Compound	Space group	Functional	Remark	Mixing energy relative to CoPtCu₂ and NiPtCu₂ in the R-3m structure [meV/atom]
Cu₆Pt₃Ni₂Co	C2/m, monoclinic	hybrid DFT (HSE06)	doubtful: the run may have ended in a false, metastable or unconverged electronic or spin state	-11.82